Computed values

DFT (r2SCAN) run on BaSr3Ir2O8 (Amm2) finished: average distance from Sr to its 9 nearest neighbors = 2.715 angstrom